DFT results

With r²SCAN, we obtain for ordered Ni3Sn0.5Si0.5 (P4/mmm) a reflectance at 450 nm of 56 %, a reflectance at 550 nm of 67 %, a reflectance at 633 nm of 70 % and a reflectance at 650 nm of 70 %.
With r²SCAN, we obtain for Ag5Au3S4 (P1) an energy offset between the first and second valence bands of 0.58 eV.
With r²SCAN, we obtain for B2Cr2Ir (Cmcm) a Cr 3d partial density of states at the Fermi level per eV per Cr atom of 0.59, an Ir 5d partial density of states at the Fermi level per eV per Ir atom of 0.48 and a B 2p partial density of states at the Fermi level per eV per B atom of 0.073.
With r2SCAN+rVV10, we obtain for AcBa2NaTe4 (P2/m) a V/N of 39.8 A^3/atom.
With r²SCAN, we obtain for LiBa3OsO6 (R-3c) a shortest Os–O distance of 1.99 Å, a shortest Li–O distance of 2.31 Å and a shortest Ba–O distance of 2.64 Å.
Calculations on Ce3HfLi3S8 (R-3m) with r²SCAN yield an average electron effective mass of 0.75 m0.
Calculations on MgSc2Se3 (Immm) with r²SCAN yield a visible light transmittance of a 10 nm film of 87 %, a hyperbolic window width of 0.00 eV and a mean imaginary dielectric constant ε₂ due to interband transitions at wavelengths of 800 to 2500 nm of 11.
With r²SCAN, we obtain for B3ScW (Cmcm) a V/N of 9.9 A^3/atom.
Calculations on Br4In2KTl (P2/m) with r2SCAN+rVV10 yield a 3p-projected electron count per K site in the occupied bands of 6.0, a normalized first moment of the occupied K 3p projected density of states about the VBM of -13.49 eV, a 6s-projected electron count per Tl site in the occupied bands of 1.9, a normalized first moment of the occupied Tl 6s projected density of states about the VBM of -4.55 eV, a 6p-projected electron count per Tl site in the occupied bands of 0.8 and a 5s-projected electron count per In site in the occupied bands of 1.9.
With r2SCAN+rVV10, we obtain for F4In2Pb (I4/mmm) a valence-band hole effective mass within the ab plane of 2.7 m0 and a c-axis hole effective mass of 0.84 m0.
Calculations on AgCo6P4 (P-6m2) with r²SCAN yield a magnetic moment per atom of 0.00 Bohr magnetons per atom.
Calculations on Eu4CmO(BO3)3 (Cm) with r²SCAN yield a c-axis hole effective mass of 40 m0.